Ru (P6_3/mmc, hexagonal), substitutional-interstitial Ni-O pair (Ni on the Ru site), 96-site cell, 1.79 Å separation, no common host neighbours, O with 3 Ru neighbours by r2SCAN meta-GGA → V_rel(pair) − ΣV_rel(isolated defects) -1.0 Å3, maximum host-atom displacement 0.30 Å, Bader charge on Ni 0.23 e, minimum Ni-Ru distance 2.48 Å, Ni off-site displacement 0.30 Å, Bader charge on O -0.96 e